{"formula": "a-SiO2 with an OH site density of 4.1 sites/nm²", "case": "bis(tert-butylimido)bis(dimethylamido)molybdenum adsorbed on a full inhibitor layer of butylphosphonic acid (bound by BuPO3H2 + OH* → PC4H10O3* + H2O; 3.4 per nm²), 1.45 nm² surface unit cell, gas-phase pressure of 10 Pa", "xc": "transition-state theory on ωB97M-V//r2SCAN+rVV10", "remark": "not checked against measurements; one patch of a glass that a learned potential made; the slab has a lower form; with estimated vibrations", "log₁₀ of the equilibrium fractional surface coverage of the undissociated molecule at 250 °C, reactions excluded": -6.4}
{"formula": "clean Ru(0001) surface", "case": "TiCl4 adsorbed on a full inhibitor layer of aniline (bound by aniline → C6H6N* + ½ H2; 1.9 per nm²), less one molecule per cell,, 1.57 nm² surface unit cell, gas-phase pressure of 10 Pa", "xc": "transition-state theory on rev-vdW-DF2//r2SCAN+rVV10", "remark": "not checked against measurements; with estimated vibrations", "log₁₀ of the equilibrium fractional surface coverage of the undissociated molecule at 250 °C, reactions excluded": 0.0}